Simulation summary

r²SCAN predicts that body-centred cubic molybdenum (100) surface carrying one fluorine adatom per surface cell (surface area per cell: 159 Å²) (remark: not checked against measurements; the bare face reconstructs in this cell) has a k∥-conserving fraction of electron reflection of 0.78 and a fraction of electrons undergoing interband reflection of 0.39.